At the PET-OMAD-S (machine-learned potential) level, Ir7Ru in P-6m2 shows a heat of formation of 0.0 eV/atom.
At the AM05 level, NaBrF2 in P63/mmc, #194 (remark: doubtful: it includes the strain energy of another functional's geometry) shows a heat of formation of -1.7 eV/atom.
At the r²SCAN level, Be5CdTe6 in P31m, #157 shows a heat of formation of -0.5 eV/atom.
At the RPA@r2SCAN level, BaPH in R3m shows a heat of formation of -0.9 eV/atom.
At the GGA-PBEsol level, CaCuZn in Imma shows a heat of formation of -0.2 eV/atom.
According to HSE, TaNb4N5 in Amm2 has a heat of formation of -1.3 eV/atom.
According to r²SCAN, ScInAl2O6 in P-3m1, #164 has a heat of formation of -3.1 eV/atom.
At the HSE level, Zr2SnS6 in C2/m, #12 (remark: doubtful: it includes the strain energy of another functional's geometry) shows a heat of formation of -1.3 eV/atom.
According to GGA-PBEsol, MgZnCd2S2Se2 in Pm, #6 has a heat of formation of -0.8 eV/atom.
In the lab, AgGaSe2 (I-42d) shows a formation enthalpy of -239.4 kJ/mol (298 K, EMF). At the r²SCAN level, AgGaSe2 in P3m1 shows a heat of formation of -0.4 eV/atom.
At the GGA-PBEsol level, Ca2SeTe in P-6m2 shows a heat of formation of -1.7 eV/atom.
According to r2SCAN+rVV10, VNiGa in I4mm, #107 has a heat of formation of -0.3 eV/atom.